Simulation summary

DFT-HSE06 run on PdCuY2O6 in P2_1/c, no. 14 finished: computed energy band gap = 1.95 eV
DFT-r2SCAN run on Ir3NaB2 in P6/mmm, no. 191 finished: reflectivity for light of wavelength 450 nm = 42 %, reflectivity for light of wavelength 550 nm = 34 %, reflectivity for light of wavelength 633 nm = 42 %, reflectivity for light of wavelength 650 nm = 46 %
DFT-r2SCAN run on Gd2BaO4 in Pnma, no. 62 finished: paramagnetic Curie–Weiss temperature = -19 K
DFT-r2SCAN run on Pt9InGa2 in P4/mmm finished: ε1 at 633 nm = 10, imaginary permittivity ε″ at 633 nm = 42
r2SCAN+rVV10 shifted to the HSE06 gap run on Ca7SCl12 in R-3, no. 148 finished: refractive index perpendicular to the c axis at 589 nm = 1.70, refractive index at 589 nm for light polarized along c = 1.71
DFT-r2SCAN run on LaYSi in P4/nmm finished: lanthanum electric field gradient (Vzz) = 0.62 ×10²¹ V/m², La quadrupolar asymmetry parameter ηQ = 0.00, modulus of the lanthanum nuclear quadrupole coupling e²Qq/h = 3.08 MHz, highest-frequency La NQR line = 0.660 MHz, yttrium electric field gradient (Vzz) = -4.64 ×10²¹ V/m², Y quadrupolar asymmetry parameter ηQ = 0.00
DFT-r2SCAN run on Ga2InAg9 in P4/mmm, no. 123 finished: Ag–Ag nearest-neighbor distance = 2.88 Å, shortest Ag–Ga bond length = 2.88 Å, shortest Ag–In bond length = 2.90 Å
r2SCAN+U+rVV10 run on CrNH3F3 in Aem2, no. 39 finished: magnetization M = 0.00 μB/atom
r2SCAN+U+rVV10 run on FeRbCsBr4 in P-1, no. 2 finished: occupation n_5p per Cs atom = 6.0, centre of gravity of the occupied Cs 5p states with respect to the top of the valence band = -7.40 eV, occupation n_4p per Rb atom = 6.0, centre of gravity of the occupied Rb 4p states with respect to the top of the valence band = -9.97 eV, occupation n_3d per Fe atom = 6.3, centre of gravity of the occupied Fe 3d states with respect to the top of the valence band = -3.70 eV
DFT-r2SCAN run on Zn6YCa5 in Cmmm, no. 65 finished: C_abs/V of a small sphere in water (400–700 nm) = 26 μm²/μm³, C_abs/V of a small sphere in water (700–1350 nm) = 8.3 μm²/μm³
DFT-r2SCAN run on ZnPdCa in P-62m, no. 189 finished: ρλ product along the least favorable axis = 17.5 ×10⁻¹⁶ Ω m²
DFT-r2SCAN run on W3Nb2Ta4 in P-3m1, no. 164 finished: CIELAB lightness = 78, CIELAB a* = 0.00, CIE b* = 2, chroma C* = 2